Calculated properties

## gaseous Mo(OH)2, name: dihydroxomolybdenum
ωB97M-V without VV10//ωB97X-D3(BJ) results
remark: not checked against measurements
average static electronic dipole polarizability: 8.55 Å^3

## gaseous Re(OMe), name: methoxorhenium
ωB97M-V without VV10//ωB97X-D3(BJ) results
remark: not checked against measurements
average static electronic dipole polarizability: 11.7 Å^3

## gaseous RhHF2, name: difluorohydridorhodium
ωB97M-V without VV10//ωB97X-D3(BJ) results
remark: not checked against measurements
average static electronic dipole polarizability: 5.20 Å^3

## gaseous SnMe2(OH)2, name: dihydroxodimethyltin
ωB97M-V without VV10//ωB97X-D3(BJ) results
remark: not checked against measurements
average static electronic dipole polarizability: 10.8 Å^3

## gaseous Ga(NEt2)2, name: bis(diethylamido)gallium
ωB97M-V without VV10//ωB97X-D3(BJ) results
remark: not checked against measurements
average static electronic dipole polarizability: 23.5 Å^3

## gaseous TaF2(OH), name: difluoro(hydroxo)tantalum
ωB97M-V without VV10//ωB97X-D3(BJ) results
remark: not checked against measurements
average static electronic dipole polarizability: 8.19 Å^3

## gaseous Si(GeH3)Cl3, name: trichloro(germyl)silane
ωB97M-V without VV10//ωB97X-D3(BJ) results
remark: not checked against measurements
average static electronic dipole polarizability: 14.9 Å^3

## gaseous V(NMe2)3, name: tris(dimethylamido)vanadium
ωB97M-V without VV10//ωB97X-D3(BJ) results
remark: not checked against measurements
average static electronic dipole polarizability: 22.3 Å^3